First-principles data

La$_3$ZnN(11$\bar{2}$0) (R$\bar{3}$c), 7.0 Å film by r2SCAN+D3(BJ) => DOS near E$_F$ (about ±0.2 eV) 0.673 states/eV per atom
Co$_2$Pd$_3$ (R$\bar{3}$m) by PBEsol+DMFT => highest long-lived on-site d-electron moment in the paramagnetic (PM) phase 1.496 Bohr magnetons, maximum equal-time d-shell moment 1.902 Bohr magnetons
Cd$_7$ZnSe$_5$Te$_3$ (P3m1), neutral Cd vacancy (site 6 of 7), 48-atom cell, from the pure elements by DFT (r2SCAN) => ΔE$_f$ 2.66 eV
potassium hexachloroniobate(IV) (P$\bar{3}$m1), (10$\bar{1}$0) surface plane, 11.9 Å film by DFT (PBEsol) => calculated bandgap energy 0.00 eV
Pb$_4$SSe$_3$(010) (C2/m), 4.3 Å film by DFT (LDA) => surface energy γ 0.35 J/m²
MgLaRu$_2$Ge$_2$ (P4mm), Ag atom occupying a Ru lattice site, 1 in 8 by DFT (r2SCAN) => DOS near E$_F$ (about ±0.4 eV) 0.467 states/eV per atom
MnPt$_2$Cu$_6$(100) (C2/m), 5.3 Å film by LDA+SOC (remark: not the ground state) => DOS near E$_F$ (about ±0.2 eV) 0.478 states/eV per atom, maximum site-projected spin moment 3.381 Bohr magnetons, magnitude of the largest atomic orbital magnetic moment 0.033 Bohr magnetons
ScTi$_3$ (P6$_3$/mmc), neutral Ti vacancy, 24-atom cell, Ti-rich by vdW-DF3-opt1 (remark: doubtful: it includes the strain energy of another functional's geometry) => ΔE$_f$ 2.09 eV
Ti4Mo3 (Cm) by hybrid DFT (HSE06) => DOS near E$_F$ (about ±0.2 eV) 0.776 states/eV per atom
HfTi$_2$C$_2$(11$\bar{2}$0) (R$\bar{3}$m), 7.9 Å film by SOGGA => work function Φ 3.26 eV
Al8N7P (Cm), Si substituting for N (site 1 of 7), 1 in 14 by mBJ => total spin moment m$_s$ of the cell 1 Bohr magnetons, maximum site-projected spin moment 0.193 Bohr magnetons
WV$_3$Se$_8$ (Cm), two-dimensional crystal, 2 layers by rVV10 => energy of cleavage 0.49 J/m²
MgIn$_4$Ga$_4$ (I4/mmm), neutral He interstitial, 27-atom cell by DFT (r2SCAN) (remark: doubtful) => DOS near E$_F$ (about ±0.4 eV) 0.355 states/eV per atom
Mg$_3$HfAu$_4$(110) (P4/mmm), 11.4 Å film by PET-OMAD-S (machine-learned potential) => surface energy γ 1.05 J/m²
Ir$_2$Co, (110) thin film, about 9 Å thick ({100} on the underlying cubic axes) by DFT (PBEsol) => work function Φ 5.46 eV
Sc$_4$SbTe$_4$ (C2/m), neutral Te vacancy (4-fold site), 27-atom cell by r2SCAN+rVV10 => DOS near E$_F$ (about ±0.4 eV) 0.503 states/eV per atom
LaBi$_3$Fe$_4$O$_{12}$ (Pm), neutral Bi vacancy (site 2 of 3), 40-atom cell by DFT (r2SCAN) => total spin moment m$_s$ of the cell 37 Bohr magnetons, maximum site-projected spin moment 3.833 Bohr magnetons
AuAgIn4 (P4/mmm), Pt substituting for Ag, 1 in 4 by SevenNet-0 (machine-learned potential) => energy of substitution -1.31 eV
Hf$_2$Co$_3$Ge (P6$_3$/mmc) by MACE-MPA-0 (machine-learned potential) => second-order elastic constant C$_{44}$ 51.77 GPa, VRH Poisson's ratio 0.320, longitudinal sound velocity v$_l$ (polycrystalline) 4.802 km s⁻¹, transverse sound velocity v$_t$ of the polycrystalline aggregate 2.469 km s⁻¹, θ$_D$ from elastic constants 340.9 K
TiVC(110) (I$\bar{4}$2d), 4.8 Å film by DFT (r2SCAN) (remark: doubtful: the cells may be in different spin or electronic states, so their differences needn't come from the stated change) => surface energy γ 3.02 J/m²
LaCu3Ge2 (P63/mmc) by DFT (PBEsol) => formation energy -0.40 eV atom⁻¹
Mg$_3$Y$_3$PtSi$_2$ (P$\bar{6}$2m) by PET-OMat-S (machine-learned potential) => min. optical phonon freq. at Γ (imag. as negative) 101.5 cm^-1
Au$_6$Ag$_2$Ge (Cmmm), neutral Ag-on-Au antisite (next to 2 Ag, 7 Au and 2 Ge), 27-atom cell, from the pure elements by hybrid DFT (HSE06) (remark: doubtful: it includes the strain energy of another functional's geometry) => ΔE$_f$ -0.12 eV
Sr2Pt4Si3 (I-4m2), (100) surface, 4.1 Å film by WC => DOS near E$_F$ (about ±0.2 eV) 0.491 states/eV per atom
LaGa$_6$Al (P4/mmm), Tl atom occupying an Al lattice site, 1 in 4 by optPBE-vdW (remark: doubtful: it includes the strain energy of another functional's geometry) => energy of substitution 1.16 eV
SrRuOsO$_6$ (P312) by DFT (PBEsol) (remark: doubtful) => magnetic moment per atom 0.00 μB per atom
GaBiTe$_2$(10$\bar{1}$0) (R$\bar{3}$m), 5.1 Å film by HISS => calculated direct gap E$_g$,dir 0.420 eV
LaNiGa$_3$ (I$\bar{4}$m2) by TM (remark: doubtful: it includes the strain energy of another functional's geometry) => formation energy -0.61 eV atom⁻¹
Au$_3$Ge$_2$ (P$\bar{1}$) by DFT (LDA) (remark: doubtful: it includes the strain energy of another functional's geometry) => formation energy 0.11 eV atom⁻¹
ZrCoGe(010) (Pnma), 7.8 Å film by WC => DOS near E$_F$ (about ±0.2 eV) 0.876 states/eV per atom
Na$_6$S$_2$O$_9$ (I4/mmm), N atom occupying an O lattice site (6-fold site), 1 in 18 by mTASK => total spin moment m$_s$ of the cell 1 Bohr magnetons, maximum site-projected spin moment 0.597 Bohr magnetons, median photon energy of the optical transitions 15.42 eV
CdHgZn8S2Te8 (Cm) by DFT (r2SCAN) => crystallographic density D$_x$ 5.704 g/cm³, average nearest-neighbor distance 2.575 Å, unit-cell parameter a 35.26 Å, b 4.290 Å, cell parameter along the c axis 7.414 Å, β angle of the conventional unit cell 94.11 degrees